Simulation summary

[rVV10] Sn3PtS6Se2 (space group #156): cell volume per atom = 23 Å³/atom
[r²SCAN+rVV10] HgMg3S2Te2 (space group #160): cell volume per atom = 28 Å³/atom
[PET-OMAD-S+D3(BJ) (machine-learned potential)] barium calcium sulfide Ba3CaS4 (space group #123): cell volume per atom = 29 Å³/atom
[SevenNet-l3i5+D3(BJ) (machine-learned potential)] silver zinc aluminum oxide AgZn2AlO4 (space group #121): cell volume per atom = 12 Å³/atom
[GFN1-xTB (tight binding)] Ga3P2As (space group #156): cell volume per atom = 23 Å³/atom
[SCAN+rVV10] La2InSn (space group P4/mmm): cell volume per atom = 30 Å³/atom
[BEEF-vdW] CaAs2N4 (space group #9): cell volume per atom = 14 Å³/atom
[HSE] AgFeSb (space group P4/nmm): cell volume per atom = 19 Å³/atom